Computed values

DFT (PBEsol) run on Al3Ti (titanium trialuminide) (space group I4/mmm), titanium atoms randomly occupying aluminum lattice sites, Strukturbericht D0_22, 6.2 per 100 sites (8% on the Al sublattice), moments initially set parallel (remark: relaxed without spin) finished: root-mean-square displacement of atoms from their ideal lattice positions = 0.04 Å, maximum principal strain relative to the perfect crystal at equal volume, in any cell, ±2 percentage points = 1.1 %
DFT (PBEsol) run on Al (aluminum) (space group Fm-3m), iodine atoms randomly occupying aluminum lattice sites, c = 5.8/100 per lattice site (remark: the lattice partly rebuilt itself on relaxing; a cell changed shape, which a film might not allow) finished: root-mean-square displacement of atoms from their ideal lattice positions = 0.93 Å, maximum principal strain relative to the perfect crystal at equal volume, in any cell, ±2 percentage points = 12.1 %
DFT (PBEsol) run on Ir (iridium) (space group Fm-3m), tin atoms randomly occupying iridium lattice sites, c = 5.8/100 per lattice site finished: root-mean-square displacement of atoms from their ideal lattice positions = 0.05 Å, maximum principal strain relative to the perfect crystal at equal volume, in any cell, ±2 percentage points = 0.1 %
DFT (PBEsol) run on Mo (space group Im-3m), randomly placed Ru atoms on Mo sites, 6.0 per 100 lattice sites finished: root-mean-square displacement of atoms from their ideal lattice positions = 0.03 Å, maximum principal strain relative to the perfect crystal at equal volume, in any cell, ±2 percentage points = 0.1 %